r2SCAN, with independent particles predicts that Co4Sc5Zr [P4/mmm] has an optical constant k of the film at 193 nm of 1.97, a film refractive index at 193 nm of 0.99 and a thickness for OD 3 at 193 nm of 57 nm.